Calculated properties

When the reaction ZnH2* → Zn vacancy + ZnH2(g) at a top Zn atom (originally bonded to 4 F and 1 O) on fluorinated (10-10)-oriented wurtzite ZnO, fluorine areal density 11.9×10¹⁴ cm⁻² (simulation cell with a 1.34 nm² cross-section parallel to the surface) is calculated with rev-vdW-DF2//r2SCAN+rVV10 (remark: not checked against measurements; a state may be metastable; the surface is metastable, as it has a lower form), the energy cost of releasing the etch product from the surface into the gas phase is 1.62 eV.
We ran HSE06-D3(BJ)//r2SCAN+rVV10 on the reaction La(CH3COO)3* → La vacancy + La(CH3COO)3(g) at a top La atom (originally bonded to 9 F) on LaF3(0001) facet (simulation cell with a 1.33 nm² cross-section parallel to the surface) (remark: not checked against measurements) and found that its energy cost of releasing the etch product from the surface into the gas phase is 6.13 eV.
We ran rev-vdW-DF2//r2SCAN+rVV10 on the reaction AlH* + 2 F* → Al vacancy + AlHF2(g) at a top Al atom (originally bonded to 3 F and 3 O) on α-Al2O3(0001) slab with a fluorinated surface holding 10.2 F per nm² (1.37 nm² cell of a rebuilt version of the surface) (remark: not checked against measurements; a state may be metastable; the starting site has a lower form; the surface has many rebuilt forms, and lower ones may exist) and found that its energy cost of releasing the etch product from the surface into the gas phase is 3.83 eV.
We ran RPBE//r2SCAN+rVV10 on the reaction Y(acac)2* + F* → Y vacancy + YF(acac)2(g) at a top Y atom (originally bonded to 3 O and 3 F) on fluorinated bixbyite Y2O3(111) with 3.1 F/nm² (simulation cell with a 1.94 nm² cross-section parallel to the surface) (remark: not checked against measurements; a state may be metastable) and found that its energy cost of releasing the etch product from the surface into the gas phase is 2.86 eV.
When the reaction Mo(hfac)2* → Mo(hfac)2(g) at the added Mo atom (originally bonded to 4 Mo) on Mo(110) with an adatom (simulation cell with a 1.75 nm² cross-section parallel to the surface) is calculated with rev-vdW-DF2//r2SCAN+rVV10 (remark: not checked against measurements; a state may be metastable; another spin state is close in energy), the energy cost of releasing the etch product from the surface into the gas phase is 8.13 eV.
When the reaction Hf(OCH3)2* + 2 F* → Hf vacancy + HfF2(OCH3)2(g) at a top Hf atom (originally bonded to 5 F and 1 O) on amorphous HfO2 surface with an F coverage of 6.7 nm⁻² (simulation cell with a 1.19 nm² cross-section parallel to the surface) is calculated with rev-vdW-DF2//r2SCAN+rVV10 (remark: not checked against measurements; one patch of a glass that a learned potential made; the surface is metastable, as it has a lower form), the energy cost of releasing the etch product from the surface into the gas phase is 4.10 eV.
We ran ωB97M-V//r2SCAN+rVV10 on the reaction Zr(NH2)* + 3 F* → Zr vacancy + ZrF3(NH2)(g) at a top Zr atom (originally bonded to 6 F) on β-ZrF4 (100) facet (simulation cell with a 1.54 nm² cross-section parallel to the surface) (remark: not checked against measurements) and found that its energy cost of releasing the etch product from the surface into the gas phase is 3.87 eV.
When the reaction Al(HCOO)3* → Al vacancy + Al(HCOO)3(g) at a top Al atom (originally bonded to 5 F) on 5-fold site of α-AlF3(01-12) (simulation cell with a 1.92 nm² cross-section parallel to the surface) is calculated with HSE06-D3(BJ)//r2SCAN+rVV10 (remark: not checked against measurements; a state may be metastable), the energy cost of releasing the etch product from the surface into the gas phase is 4.67 eV.
We ran HSE06-D3(BJ)//r2SCAN+rVV10 on the reaction ZnH* + F* → Zn vacancy + ZnHF(g) at a top Zn atom (originally bonded to 5 F) on ZnF2(110) facet (simulation cell with a 1.65 nm² cross-section parallel to the surface) (remark: not checked against measurements; a state may be metastable) and found that its energy cost of releasing the etch product from the surface into the gas phase is 2.59 eV.
We ran ωB97M-V//r2SCAN+rVV10 on the reaction Zr(hfac)* + 3 F* → Zr vacancy + ZrF3(hfac)(g) at a top Zr atom (originally bonded to already come out onto the surface, 6.4 Å from its site, and has 6 F) on fluorinated monoclinic ZrO2(-111), with 18.0 F per nm² (in a rebuilt form of the surface, 1.33 nm² cell) (remark: not checked against measurements; the surface has many rebuilt forms, and lower ones may exist; the surface is metastable, as it has a lower form) and found that its energy cost of releasing the etch product from the surface into the gas phase is 3.09 eV.
When the reaction Cu(CH3COO)* + H* (on O) → Cu vacancy holding 1 H + Cu(CH3COO)(g) at a top Cu atom (originally bonded to 1 O) on (111)-oriented Cu2O with a clean surface (simulation cell with a 1.24 nm² cross-section parallel to the surface) is calculated with HSE06-D3(BJ)//r2SCAN+rVV10 (remark: not checked against measurements; a state may be metastable; another spin state is close in energy; its electronic state is in doubt), the energy cost of releasing the etch product from the surface into the gas phase is 3.57 eV.
We ran HSE06-D3(BJ)//r2SCAN+rVV10 on the reaction Ga(OCH3)* + 2 F* → Ga vacancy + GaF2(OCH3)(g) at a top Ga atom (originally bonded to 3 F and 2 O) on surface-fluorinated β-Ga2O3(010), 11.6 F nm⁻² (simulation cell with a 1.37 nm² cross-section parallel to the surface) (remark: not checked against measurements; the surface is metastable, as it has a lower form) and found that its energy cost of releasing the etch product from the surface into the gas phase is 4.77 eV.
We ran HSE06-D3(BJ)//r2SCAN+rVV10 on the reaction NiCl2* → Ni vacancy + NiCl2(g) at a top Ni atom (originally bonded to 5 F) on NiF2(110) (1.20 nm² cell) (remark: not checked against measurements; a state may be metastable) and found that its energy cost of releasing the etch product from the surface into the gas phase is 4.02 eV.
We ran RPBE//r2SCAN+rVV10 on the reaction Sn(HCOO)* + 3 F* → Sn vacancy + SnF3(HCOO)(g) at a top Sn atom (originally bonded to 6 F) on SnF4(001) facet (simulation cell with a 1.65 nm² cross-section parallel to the surface) (remark: not checked against measurements) and found that its energy cost of releasing the etch product from the surface into the gas phase is 1.14 eV.
When the reaction Zr(CH3)3* + F* → Zr vacancy + ZrF(CH3)3(g) at a top Zr atom (originally bonded to 6 F) on β-ZrF4 (100) facet (simulation cell with a 1.54 nm² cross-section parallel to the surface) is calculated with RPBE//r2SCAN+rVV10 (remark: not checked against measurements), the energy cost of releasing the etch product from the surface into the gas phase is -0.48 eV.
When the reaction In(py)2* + 3 F* → In vacancy + InF3(py)2(g) (py = pyridine) at a top In atom (originally bonded to 6 F) on InF3(01-12) facet (simulation cell with a 1.17 nm² cross-section parallel to the surface) is calculated with rev-vdW-DF2//r2SCAN+rVV10 (remark: not checked against measurements; a state may be metastable; crowded by its periodic images), the energy cost of releasing the etch product from the surface into the gas phase is 3.65 eV.
When the reaction Mg(CF3COO)2* + 2 H* (on O) → Mg vacancy holding 2 H + Mg(CF3COO)2(g) at a top Mg atom (originally bonded to 5 O) on bare MgO(100) (1.41 nm² cell) is calculated with r2SCAN+rVV10 (remark: not checked against measurements; a state may be metastable), the energy cost of releasing the etch product from the surface into the gas phase is 3.74 eV.
When the reaction Ga(hfac)2* + F* → GaF(hfac)2(g) at the added Ga atom (originally bonded to 6 F) on GaF3(01-12) with one added GaF3 unit (2.01 nm² cell) is calculated with rev-vdW-DF2//r2SCAN+rVV10 (remark: not checked against measurements), the energy cost of releasing the etch product from the surface into the gas phase is 2.38 eV.
When the reaction Sc(CH3)* + 2 F* → Sc vacancy + ScF2(CH3)(g) at a top Sc atom (originally bonded to 5 F) on ScF3(100) at its fivefold site (simulation cell with a 1.62 nm² cross-section parallel to the surface) is calculated with RPBE//r2SCAN+rVV10 (remark: not checked against measurements; a state may be metastable; the vacancy's form may be peculiar to r2SCAN+rVV10), the energy cost of releasing the etch product from the surface into the gas phase is 3.81 eV.
We ran HSE06-D3(BJ)//r2SCAN+rVV10 on the reaction Ni(hfac)* + Cl* → NiCl(hfac)(g) at the added Ni atom (originally bonded to 4 Cl) on NiCl2(10-14) with one added NiCl2 unit (1.44 nm² cell) (remark: not checked against measurements) and found that its energy cost of releasing the etch product from the surface into the gas phase is 1.75 eV.
We ran ωB97M-V//r2SCAN+rVV10 on the reaction YH3* → Y vacancy + YH3(g) at a top Y atom (originally bonded to 8 F) on YF3(010) facet (simulation cell with a 1.66 nm² cross-section parallel to the surface) (remark: not checked against measurements) and found that its energy cost of releasing the etch product from the surface into the gas phase is 6.64 eV.
When the reaction Hf(CH3)2* + 2 F* → Hf vacancy + HfF2(CH3)2(g) at a top Hf atom (originally bonded to 6 F) on amorphous-state HfOF2 (simulation cell with a 1.39 nm² cross-section parallel to the surface) is calculated with rev-vdW-DF2//r2SCAN+rVV10 (remark: not checked against measurements; one site of one small amorphous model), the energy cost of releasing the etch product from the surface into the gas phase is 1.80 eV.
When the reaction InCl3(NMe3)* + 3 H* (on O) → In vacancy holding 3 H + InCl3(NMe3)(g) at a top In atom (originally bonded to 5 O) on bare bixbyite In2O3(111) (1.78 nm² cell) is calculated with r2SCAN+rVV10 (remark: not checked against measurements; a state may be metastable; the last uptake includes an O atom's return to its site), the energy cost of releasing the etch product from the surface into the gas phase is 2.56 eV.
We ran HSE06-D3(BJ)//r2SCAN+rVV10 on the reaction Co(CH3)2* → Co vacancy + Co(CH3)2(g) at a top Co atom (originally bonded to 5 Cl) on CoCl2(10-14) facet (simulation cell with a 1.49 nm² cross-section parallel to the surface) (remark: not checked against measurements; its electronic state is in doubt) and found that its energy cost of releasing the etch product from the surface into the gas phase is 1.42 eV.
When the reaction Hf(OCH3)4* → Hf vacancy + Hf(OCH3)4(g) at a top Hf atom (originally bonded to already come out onto the surface, 6.3 Å from its site, and has 6 F) on HfO2(-111) (monoclinic, fluorinated surface, 18.3 F/nm²) (1.31 nm² cell of a rebuilt version of the surface) is calculated with RPBE//r2SCAN+rVV10 (remark: not checked against measurements; includes a rearrangement of the surface; the surface has many rebuilt forms, and lower ones may exist; the surface is metastable, as it has a lower form), the energy cost of releasing the etch product from the surface into the gas phase is -0.19 eV.
We ran rev-vdW-DF2//r2SCAN+rVV10 on the reaction Hf(hfac)* + 3 F* → Hf vacancy + HfF3(hfac)(g) at a top Hf atom (originally bonded to 6 F) on amorphous HfF4 (1.39 nm² cell) (remark: not checked against measurements; one site of one small amorphous model) and found that its energy cost of releasing the etch product from the surface into the gas phase is 2.68 eV.
We ran r2SCAN+rVV10 on the reaction Mg(CH3)2* → Mg vacancy + Mg(CH3)2(g) at a top Mg atom (originally bonded to 5 F) on MgF2(110) (1.58 nm² cell) (remark: not checked against measurements) and found that its energy cost of releasing the etch product from the surface into the gas phase is 3.26 eV.
We ran r2SCAN+rVV10 on the reaction La(HCOO)3* + 3 H* (on O) → La vacancy holding 3 H + La(HCOO)3(g) at a top La atom (originally bonded to 6 O) on pristine hexagonal La2O3(0001) (simulation cell with a 1.20 nm² cross-section parallel to the surface) (remark: not checked against measurements) and found that its energy cost of releasing the etch product from the surface into the gas phase is 4.99 eV.
When the reaction Sn* + 4 F* → Sn vacancy + SnF4(g) at a top Sn atom (originally bonded to 5 O and 1 F) on fluorinated rutile SnO2 (110) facet with 9.3 × 10¹⁴ F atoms/cm² (simulation cell with a 1.29 nm² cross-section parallel to the surface) is calculated with rev-vdW-DF2//r2SCAN+rVV10 (remark: not checked against measurements; sensitive to the slab's thickness), the energy cost of releasing the etch product from the surface into the gas phase is 4.69 eV.